crystal; system; theory; remark; Bader charge of Hf (ground state) [e]; range of the initial-state Hf 4f7/2 shifts over the like atoms (highest less lowest) [eV]
hydroxylated monoclinic HfO2(-111), with 2.3 terminal OH and 2.3 bridging OH per nm²; "surface Hf atom (bonded to 6 O, and to O of the adsorbate; 1.9 Å below the adsorbate-free surface's top heavy atom; one of 2 alike) beside the adsorbed product of the step Fe(CO)5 → Fe(CO)4* + CO, coverage 0.76 per nm²"; r²SCAN on r²SCAN+rVV10 geometries; the product may have lower forms; 2.65; 0.10